| formula | case | functional | remark | result |
|---|---|---|---|---|
| a free-standing (100) film of 2 cation layers cut from monoclinic (P21/c) HfO2 | bare | HSE06 on r2SCAN+rVV10 geometries | this method missed its lab check; the k-mesh can miss a band edge | depth of the bulk valence band maximum below the average of the two surface vacuum levels 8.45 eV |
| a-InGaZnO4 cooled at a rate of 3 × 10¹² K/s | Ga atom (bonded to 5 O; 3.55 Å from the defect) at interstitial H (charge -1; as a hydroxyl; nearest metals Zn at 2.3 Å, Zn at 2.6 Å, Zn at 2.6 Å, In at 2.7 Å and Zn at 2.9 Å) | LAK on r2SCAN geometries | such values missed their lab check; a learned potential made the glass; metals trap two of the electrons, and in HSE06 such forms are almost never as stable as charge +1; includes a lasting rearrangement of the glass | ⁷¹Ga quadrupolar coupling constant C_Q -12.7 MHz |